Calculated properties

Compound	Symmetry	System	Method	Remark	Result
orthorhombic Sc₃Se	Pnma	In dopant on a Sc site (In_Sc) (14-fold site), 1 of 24 replaced	PBEsol	-	ΔE_sub -0.05 eV
Zr3CoGe2	Pnma	-	PBEsol	without LO-TO splitting	highest-frequency Γ mode without LO–TO splitting 293 cm⁻¹
NiAgZn₄	-	(100)-cut slab, ~13 Å thick ({001} of the parent tetragonal lattice), outermost Zn replaced by Cd	PBEsol	-	mean nearest-neighbour (NN) spacing 2.564 Å; out-of-plane distance between the outermost atoms 12.06 Å; separation between a replacement atom and the closest atom in the rest of the thin film 2.697 Å
La3Ru2Cu4	C2/m	(010) surface, 6.3 Å film	HSE06	-	computed band gap 0.00 eV
rhombohedral HfNb₃O₆	R3̄	As dopant on an O site (As_O) (3-fold site), 1 of 24 replaced	r2SCAN	-	total spin magnetic moment of the cell 1 μ_B; maximum spin magnetic moment on a single atom 0.212 μ_B
W2Ir3Co3	P-6m2	neutral Ir-on-Co antisite, 24-atom cell	r2SCAN	doubtful	total spin magnetic moment of the cell 9.688 μ_B
ferroelectric lithium metaniobate	R3c	Si dopant on a Li site (Si_Li), 1 of 8 replaced	AM05	doubtful: the moment doesn't fit the electron count, so bands are partly filled on this k-mesh	total spin magnetic moment of the cell 1.789 μ_B; maximum spin magnetic moment on a single atom 0.236 μ_B
orthorhombic ordered Hf₀.₅Zr₁.₅Ti₂Al₃	Imm2	-	MACE-MPA-0 (machine-learned potential)	-	bulk modulus 100 GPa
tetragonal NpSi₃	P4/mmm	neutral Si monovacancy (V_Si) (site 2 of 2), cell size N_atoms = 32	PBEsol	doubtful	total spin magnetic moment of the cell 1.682 μ_B
rhombohedral GaAl₆P₄As₃	R3m	neutral As monovacancy (V_As) (site 1 of 3), cell size N_atoms = 42	r2SCAN	-	maximum spin magnetic moment on a single atom 0.124 μ_B
Cu2HfSe3	P21/m	-	r2SCAN	-	mean nearest-neighbor distance dNN(Se) 2.391 Å
(110) cubic AgAuPdSn surface	F4̄3m	13.8 Å thick film	HISS	-	density of states N(E) averaged over approximately EF ± 0.2 eV 0.260 states/eV per atom
cubic ZrIn₆	Fm3̄m	Ag dopant on an In site (Ag_In), 1 of 24 replaced	MS-B86bl	-	density of states N(E) averaged over approximately EF ± 0.4 eV 0.494 states/eV per atom
(112̄0) rhombohedral MgZr₃ surface	R3̄m	12.7 Å thick film	PBEsol	-	density of states N(E) averaged over approximately EF ± 0.2 eV 1.237 states/eV per atom
cubic ordered Ta₀.₇₅Nb₀.₂₅Co₃	Im3̄m	-	PBEsol	-	density of states N(E) averaged over approximately EF ± 0.4 eV 1.087 states/eV per atom; enthalpy of mixing ΔH_mix from the Pm3̄m end members TaCo₃ and NbCo₃ 0.132 meV/atom
tetragonal VHfTaO₆	P4₂nm	-	PBEsol	-	lowest zone-center optical phonon frequency (negative if imaginary) 57.60 cm⁻¹
CeSiO4	I41/amd	(110) surface, 9.9 Å film	HSEsol	-	EA 5.14 eV
ZrPdAg	I4mm	(110) surface, 12.3 Å film	mBEEF	doubtful: it includes the strain energy of another functional's geometry	surface energy γ 1.34 J m⁻²
(101̄1) rhombohedral Nb₄Rh surface	R3̄m	11.4 Å thick film	rev-vdW-DF2	-	density of states N(E) averaged over approximately EF ± 0.2 eV 1.035 states/eV per atom
trigonal ordered Ta₁.₅Nb₂.₅C₃Si	P3m1	W dopant on a Ta site (W_Ta) (site 3 of 3), 16.7% W substitution	r2SCAN	-	density of states N(E) averaged over approximately EF ± 0.4 eV 0.383 states/eV per atom
Ti4VIr3	I4/mmm	(100) surface, 10.8 Å film	PBEsol	-	surface energy γ 2.47 J m⁻²
Y2Pd2Cu3	C2/m	(100) surface, 8.9 Å film	LDA	doubtful: it includes the strain energy of another functional's geometry	surface energy γ 1.67 J m⁻²
triclinic SrGe₂O₅	P1̄	neutral Ge monovacancy (V_Ge) (site 3 of 3), 48-site supercell, all Δμ = 0 relative to the elemental phases	PET-OMat-S (machine-learned potential)	-	E_form 8.18 eV
(110) tetragonal LaZnSi surface	I4₁md	6.0 Å thick film	HISS	doubtful: it includes the strain energy of another functional's geometry	surface energy γ 1.17 J m⁻²
monoclinic RuFeP₄	P2/m	-	r2SCAN	-	separation of the closest pair of atoms 2.225 Å
orthorhombic La₂IrIn₈	Cmmm	-	r2SCAN	-	density of states N(E) averaged over approximately EF ± 0.4 eV 0.385 states/eV per atom
(110) tetragonal TaV₂W₃ surface	P4/mmm	8.8 Å thick film	r2SCAN	-	mean nearest-neighbour (NN) spacing 2.614 Å; extent of the slab's atomic coordinates along the surface normal 6.743 Å; separation of the closest pair of atoms 2.555 Å
(110) monoclinic CdSbO₂Cl surface	P2₁/m	9.9 Å thick film	LDA	-	E_vac − E_VBM 6.63 eV
La5Pb2O12	C2/m	-	v2-sregTM	-	density of states N(E) averaged over approximately EF ± 0.4 eV 0.931 states/eV per atom
Ta2W	P-3m1	(10-11) surface, 9.2 Å film	TM	doubtful: it includes the strain energy of another functional's geometry	surface energy γ 3.83 J m⁻²
tetragonal TiTaNbRu₃	P4mm	-	HSE03	-	density of states N(E) averaged over approximately EF ± 0.2 eV 0.626 states/eV per atom
(010) monoclinic HfW₃C₄ surface	C2/m	4.7 Å thick film	r2SCAN	-	workfunction 4.43 eV